Computed values

Within r2SCAN, a neutral Zn-on-Ni antisite in SrCaNiZn [R3m] (28-atom cell, from the pure elements) is found to have a formation energy of -0.04 eV.

A V_Mg^{0} center in KNaMg2Bi2 [P4mm] (24-atom cell, μ_i = μ_i(pure element)) was studied in MS0 (remark: doubtful: it includes the strain energy of another functional's geometry), where its formation energy equals 2.03 eV.

Within r2SCAN-L, a Pt_Rh^{0} center in RhPtGe [F-43m] (24-atom cell, μ_i = μ_i(pure element)) (remark: doubtful: it includes the strain energy of another functional's geometry) is found to have a formation energy of 0.14 eV.

A neutral Ga vacancy (site 1 of 3) in Ga5Al2As7 [Imm2] (28-atom cell, from the pure elements) was studied in LDA (remark: doubtful: it includes the strain energy of another functional's geometry), where its formation energy equals 3.52 eV.